Computed values

| Compound | Space group | Theory | Result | expt. |
|---|---|---|---|---|
| orthorhombic YbPdAl | #62 | r2SCAN | net magnetic moment μ 0.00 Bohr magnetons per atom | - |
| altaite (lead telluride) | - | HSE06 | calculated direct band gap 1.15 eV | smallest direct gap = 0.32 eV (rocksalt, 300 K) |
| monoclinic MgGeI4 | #10 | r²SCAN+rVV10 | net magnetic moment μ 0.00 Bohr magnetons per atom | - |
| hexagonal copper(I) thiocyanate | #186 | r²SCAN+rVV10 | mass density 3.04 g/cm³; E_hull (compound itself excluded from the hull) 302 meV per atom; cohesive energy 4.78 eV per atom | CuSCN (phase not stated): density = 2.85 g/cm³ (described as amorphous powder) |